DFT results

With r²SCAN+rVV10, we obtain for BaGa2Se4 (space group Cccm) a formation enthalpy of -1.27 eV per atom.

With DFT (PBE), we obtain for Cs$_2$Sn$_2$O$_3$ (space group I2$_1$3, cubic) a formation enthalpy of -1.41 eV per atom.

With r²SCAN+U+rVV10, we obtain for InCrF3 (space group P3121) a formation enthalpy of -2.29 eV per atom.

Calculations on CoCrO(PO$_4$) (space group C2/m, monoclinic) with r²SCAN+U yield a formation enthalpy of -2.17 eV per atom.

Calculations on Sr2Lu6O11 (space group C2/m) with HSE06 hybrid DFT yield a formation enthalpy of -3.46 eV per atom.

Calculations on Li$_2$MgTl (space group Fm$\bar{3}$m, cubic) with DFT (PBE) yield a formation enthalpy of -0.20 eV per atom.

With DFT (PBE), we obtain for ScCoB2 (space group Pnma) a formation enthalpy of -0.69 eV per atom.

With r2SCAN meta-GGA, we obtain for CaGdTi$_3$N$_5$ (space group R3m, rhombohedral) a formation enthalpy of -1.72 eV per atom.

Calculations on Cs2CoH5 (space group Fmm2) with r2SCAN meta-GGA yield a formation enthalpy of -0.06 eV per atom.

With r²SCAN+U, we obtain for LiMn$_5$O$_{10}$ (space group Cm, monoclinic) a formation enthalpy of -1.89 eV per atom.

Calculations on TiNb4 (space group I4/m) with r2SCAN meta-GGA yield a formation enthalpy of 0.02 eV per atom.

With r²SCAN+rVV10, we obtain for CsAuS3 (space group C2/c) a formation enthalpy of -0.53 eV per atom.

With r²SCAN+U, we obtain for Fe$_3$CrO$_6$ (space group R3, rhombohedral) a formation enthalpy of -1.86 eV per atom.

Calculations on TaIr$_4$Cu$_5$ (space group P4/mmm, tetragonal) with DFT (PBE) yield a formation enthalpy of -0.23 eV per atom.

Calculations on ZrNb$_2$Br$_6$ (space group P$\bar{1}$, triclinic) (no spin) with r²SCAN+D4 yield a formation enthalpy of -1.19 eV per atom.

Calculations on PbMg6O8 (space group Cmmm) with r2SCAN meta-GGA yield a formation enthalpy of -2.47 eV per atom.

Calculations on GdFe$_4$Ga$_2$Al$_6$ (space group Immm, orthorhombic) with DFT (PBE) yield a formation enthalpy of -0.39 eV per atom.

Calculations on Ho3NiPt2Ge3 (space group P-62m) with DFT (PBE) yield a formation enthalpy of -0.97 eV per atom.

With r²SCAN+rVV10, we obtain for NaBC (space group R3m) a formation enthalpy of -0.02 eV per atom.

With r2SCAN meta-GGA, we obtain for Y$_3$Ni$_2$Ge$_3$Si (space group I4$_1$md, tetragonal) a formation enthalpy of -0.78 eV per atom.

With r2SCAN meta-GGA, we obtain for Ti2VN3 (space group I4/mmm) a formation enthalpy of -1.72 eV per atom.

With r²SCAN+rVV10, we obtain for Ba(OH)F·2H$_2$O (space group P4/nmm, tetragonal) a formation enthalpy of -1.78 eV per atom.

In experiments on ZnMn2O4 (I41/amd), the formation enthalpy is -1337 kJ/mol, or -1.9796 eV/atom (hetaerolite, 298.15 K). Calculations on ZnMn$_2$O$_4$ (space group I4$_1$/amd, tetragonal) with HSE06 hybrid DFT yield a formation enthalpy of -1.85 eV per atom.

Calculations on PdPtF$_8$ (space group C2, monoclinic) with r2SCAN meta-GGA yield a formation enthalpy of -1.41 eV per atom.

Calculations on FeNbF6 (space group Fm-3m) with DFT (PBE) yield a formation enthalpy of -2.61 eV per atom.

Calculations on TlBa$_2$NbO$_6$ (space group C2/m, monoclinic) with HSE06 hybrid DFT yield a formation enthalpy of -2.41 eV per atom.

With r²SCAN+rVV10, we obtain for ZnScGaO4 (space group R3m) a formation enthalpy of -2.63 eV per atom.

Calculations on ScHfW$_2$B$_6$ (space group Amm2, orthorhombic) with r2SCAN meta-GGA yield a formation enthalpy of -0.76 eV per atom.

With r2SCAN meta-GGA, we obtain for Hg$_2$NiWO$_6$ (space group Imm2, orthorhombic) a formation enthalpy of -1.21 eV per atom.

With DFT (PBE), we obtain for SrRhAl$_4$Si$_2$ (space group P4/mmm, tetragonal) (no spin) a formation enthalpy of -0.53 eV per atom.

Calculations on ThCoAl (space group P$\bar{6}$2m, hexagonal) with DFT (PBE) yield a formation enthalpy of -0.52 eV per atom.

With r2SCAN meta-GGA, we obtain for LaRu$_2$IrBe$_2$ (space group Cmmm, orthorhombic) a formation enthalpy of -0.34 eV per atom.